Simulation summary

[HSE06] Mo₅Ag in P2/m, no. 10: calculated band gap = 0.00 eV
[LDA] HfPdIn in P6̄2m, no. 189 (remark: doubtful: it includes the strain energy of another functional's geometry): energy of formation = -0.57 eV/atom
[HSE06] BeCd₃HgS₅ in P1, no. 1: volume = 22.8 Å³/atom
[HSE06] Y₃Co₂, slab model of the (0001) surface, ca. 12 Å thick: density of states within about 0.2 eV of the Fermi level = 0.651 states/eV per atom